Crystal	Space group	System	Method	Remark	Result
clean (-111) facet of m-ZrO2	-	ligand transfer O* + SiF4 → O-SiF3* + F*, which hands F to a top Zr atom (originally bonded to 6 O), surface unit cell of 1.33 nm²	transition-state theory on HSE06-D3(BJ)//r2SCAN+rVV10	not checked against measurements; a higher saddle may lie on the way; the saddle covers only a later part of the step	common logarithm of the elementary-step rate constant in s⁻¹ at 150 °C, referenced to the adsorbed state 11.9
hydrogen-passivated Si(100)-2×1 surface with one hydrogen atom on each dimer atom	-	etch step F2(g) → F (on the site's neighbour Si) + F (on the site's neighbour Si), with the surface's Si-Si and Si-Si parted (the first reaction of F2 near the C-Si back bond of (*Si)2(*SiH)CH; C in place of the reacting Si atom), 1.18 nm² supercell	HSE06-D3(BJ)//r2SCAN+rVV10	its k-points omit Γ, so the gap may be too wide	theoretical pre-reaction bandgap of the thin slab with surface states 2.08 eV; highest occupied level of the slab relative to the vacuum level before reaction -5.43 eV; LUMO level of the slab before the etch step (E_vac = 0) -3.35 eV; theoretical thin-slab energy gap with the products still on the surface, taking surface states into account 1.02 eV
β-Si3N4	P63/m	Hf on Si's site next to a vacancy of N, on the N site with 3 Si neighbours at a mean 1.74 Å, net spin 0 μB at charge -1 and 1 μB at charge -2, in a metastable form at charge -1	HISS	such values missed their lab check	PL FWHM (0 K, electron capture, initial charge -1) 0.50 eV; PL FWHM (0 K, hole capture, initial charge -2) 0.51 eV
HfO2 on SiO2/Si(001)	-	O atom (bonded to 2 Si at 1.60 Å with an angle of 152°; 2.6 Å from the defect's centre; 2.9 Å into the amorphous SiO2 from the SiO2/HfO2 interface nearest the channel's upper face) at interstitial O (charge 0; 1.1 Å into the amorphous SiO2 from the Si/SiO2 interface at the channel's upper face) in a stack	PBEsol ΔSCF on HSE06 geometries	atoms' shifts narrowly missed their lab check; one small model of the interface; atoms move off their sites	O 1s binding energy shift with respect to the same atom without the defect -0.02 eV; initial-state contribution to the O 1s core-level shift relative to the same atom without the defect -0.04 eV; contribution of final-state screening to the oxygen 1s XPS shift compared with the same atom without the defect 0.02 eV
amorphous In-Ga-Zn oxide (In:Ga:Zn = 2:1:1)	-	O atom (neighbours Zn at 2.07 Å (which has 4 O), In at 2.15 Å (5 O), In at 2.26 Å (5 O), In at 2.35 Å (6 O)), defect-free, quenched sample 5, 1 eV broadening, energy scale calibrated to ZnO's measured peak	r2SCAN with half a core hole	not checked against measurements; a learned potential made the glass	O K-edge absorption cross section at the 1st of 4 peaks 1.04 Mb; peak absorption cross section at the oxygen K edge (2nd peak out of 4) 1.19 Mb; O K-edge XANES peak cross-section (peak 3 of 4) 0.40 Mb; photoabsorption cross-section σ at O K-edge peak 4 of 4 0.40 Mb
W(110) (clean surface)	-	ordered monolayer of the phosphonic acid C11H23O3P (R-PO(OH)2 → RPO3H* + ½ H2, R = undec-10-enyl), Γ = 3.54 molecules nm⁻², 1/cell	BEEF-vdW on rev-vdW-DF2 geometries	this kind of calculation missed its lab check; such changes were mostly too negative	work function change upon coating -1.92 eV
amorphous Ga-Zn oxide (Ga:Zn = 1:1)	-	O atom (bonded to 2 Ga and 1 Zn; 3.21 Å from the defect) at interstitial H (charge -1; as H on metal; nearest metals Zn at 1.6 Å, Zn at 1.8 Å, Ga at 2.8 Å, Zn at 2.9 Å and Zn at 2.9 Å)	HSE06 on r2SCAN geometries	such values missed their lab check; a learned potential made the glass; usually not the lowest form at this charge	nuclear quadrupole coupling constant C_Q of ¹⁷O 4.64 MHz
cubic yttrium sesquioxide	Ia-3	O(i)–Hf(Y) complex, charge +1, C1 symmetry, atom: the defect's O, with 1 O, 1 Hf and 2 Y as neighbours	r2SCAN meta-GGA	-	highest local vibrational mode (LVM) frequency with only this atom allowed to move 687 cm⁻¹; second-highest vibrational wavenumber from the single-atom partial Hessian (all other atoms frozen) 476 cm⁻¹; lowest vibrational wavenumber from the single-atom partial Hessian (all other atoms frozen) 291 cm⁻¹
Nb4N3	I4/mmm	point defect Mn(N), most favorable crystallographically distinct site	r2SCAN meta-GGA	-	QTAIM atomic charge q(Mn) -1.33 e; local magnetic moment on Mn 0 μB; defect relaxation volume 11.2 Å^3; minimum Mn-Nb distance 2.27 angstrom
rhombohedral perovskite lanthanum aluminium oxide	-	point defect Mn(Al), lowest formation energy configuration for each q	r2SCAN meta-GGA	rough, as the host's stress is far from linear; not checked against measurements	rate of change with pressure of ET − EV for the (+1/0) level 32 meV/GPa; d(EC − ET)/dp, +1/0 level -38 meV/GPa
the reaction Ru(acac)2(CO)2* → Ru(acac)(CO)2* + acac* on Ru(0001) precovered with 5.0 H per nm²	-	1.59 nm² cell, acac: acetylacetonate	harmonic transition-state theory on optB88-vdW//rev-vdW-DF2	the same calculation in rev-vdW-DF2 missed its lab check on clean surfaces' barriers; the search may have missed a lower arrangement of the layer; DFT didn't follow the whole path; may be too fast, as any rise to the separated fragments isn't counted	log₁₀ of the forward rate constant kf (s⁻¹) at 200 °C 6.3; log₁₀ of the forward rate constant kf (s⁻¹) at 300 °C 7.5; log₁₀ of the forward rate constant kf (s⁻¹) at 400 °C 8.3; log10 of the reactive sticking probability at 300 °C, assuming no blocking by the layer 0.0
amorphous mixed oxide of indium, gallium and zinc in the atomic proportions 1:4:1	-	Ga atom (bonded to 4 O at 1.81 to 1.89 Å) (the 4th highest in coupling of 4 such), melt-quench model no. 3, without defects	r2SCAN with semicore states	such values missed their lab check; a learned potential made the glass; the sign means little, as η is near 1	⁷¹Ga NMR quadrupolar coupling parameter C_Q -17.7 MHz
germanium (100)-(2×1) surface with one OH group and one hydrogen atom per dimer and the groups lined up on one side of the row	-	band of the torsion of CH3 bonded to C (mixed with the skeletal bend at N bonded to two C and Hf; skeletal bend at Hf bonded to three N and O; one mode per cell) at the reacting site after the step O-H* + Hf(NEtMe)4 → O-Hf(NEtMe)3* + HNEtMe, 1.3 nm² supercell	rev-vdW-DF2	not checked against measurements; the product may have lower forms	IR band intensity per simulation cell (electric field along the surface normal) 7.1 km/mol
gaseous TeHF	-	name: fluorohydridotellurium	G0W0@ωB97X-D3(BJ)//ωB97X-D3(BJ)	not checked against measurements	binding energy of the occupied level numbered 2 from the HOMO, degenerate sets counted once 12.5 eV; binding energy of the occupied level numbered 3 from the HOMO, degenerate sets counted once 15.0 eV; binding energy of the occupied level numbered 4 from the HOMO, degenerate sets counted once 15.6 eV; binding energy of the occupied level numbered 5 from the HOMO, degenerate sets counted once 21.0 eV; binding energy of the occupied level numbered 6 from the HOMO, degenerate sets counted once 36.0 eV
gas-phase ligand-exchange reaction RhCl(PF3)2 + SiH(CH3)3 → RhH(PF3)2 + SiCl(CH3)3	-	-	ωB97M-V on a saddle from the learned potential OrbMol-v2	not checked against measurements; DFT didn't confirm this saddle	zero-point-exclusive TS energy relative to the reactants at infinite separation (S = 0 path, elementary step 1 of 2) -103.4 kJ/mol
amorphous GaZnO_x (Ga/Zn = 1/2)	-	Zn atom (neighbours O at 1.93, 1.94 and 2.00 Å; H at 1.69 Å; nearest metal Ga at 2.90 Å; 1.69 Å from the defect) at interstitial H (charge -1; as H on metal; nearest metals Zn at 1.7 Å, Ga at 1.8 Å, Ga at 2.7 Å, Zn at 2.8 Å and Zn at 3.0 Å)	HSE06 on r2SCAN geometries	such values missed their lab check; a learned potential made the glass; usually not the lowest form at this charge; includes a lasting rearrangement of the glass	⁶⁷Zn quadrupole coupling constant (C_Q) 12.3 MHz; asymmetry parameter of the nuclear quadrupole interaction 0.84